Compound	Symmetry	System	Method	Remark	Result
monoclinic Y$_{2}$HfGeO$_{7}$	Cm	-	MACE-MPA-0 (machine-learned potential)	-	formation enthalpy -3.11 eV/atom
zinc blende ZnS	F$\bar{4}$3m	biaxially strained by -1% in the (001) plane	Stillinger-Weber (force field)	-	minimum optical phonon frequency ω$_{min}$ at the Γ point (imaginary modes negative) 474.8 cm^-1
monoclinic ordered NiSi$_{0.25}$Ge$_{0.75}$	Pm	-	DFT-PBE	doubtful: it includes the strain energy of another functional's geometry	formation enthalpy -0.32 eV/atom
cubic TaCd$_{3}$	Pm$\bar{3}$m	-	DFT-PBE	-	DOS within ~0.2 eV of E$_{F}$ 0.393 states/eV per atom; average Fermi velocity 5.114 10⁵ m/s
trigonal HfSi$_{3}$C$_{4}$	P3m1	-	DFT (LDA)	doubtful: it includes the strain energy of another functional's geometry	formation enthalpy -0.12 eV/atom
rhombohedral ordered GaTe$_{0.5}$Se$_{0.5}$	R3m	external pressure of 3 GPa	PBEsol+D3	without LO-TO splitting	highest-frequency Γ mode without LO–TO splitting 315 cm^-1
CsBrF6	R-3	-1.5% uniaxial strain along [0001]	PBE+D3(BJ)	-	computed smallest valence-to-conduction band gap at the same k-point 3.974 eV
orthorhombic GeTi$_{2}$O$_{6}$	C222	-	DFT-r2SCAN	doubtful	CBM effective mass 1.64 m0